Computed values

RPA@PBEsol run on CuFe₃ (space group Pm3̄m) (remark: doubtful: it includes the strain energy of another functional's geometry) finished: formation enthalpy = 0.15 eV/atom
hybrid DFT (HSE06) run on Br₃Cl₂GeIK₂ (space group Cm) (remark: doubtful: it includes the strain energy of another functional's geometry) finished: formation enthalpy = -1.21 eV/atom
optB88-vdW run on Al₆BN₈Sc (space group P3m1) (remark: doubtful: it includes the strain energy of another functional's geometry) finished: formation enthalpy = -1.49 eV/atom
DFT (r2SCAN) run on C₅HfSi₃Ta (space group Cm) finished: formation enthalpy = -0.13 eV/atom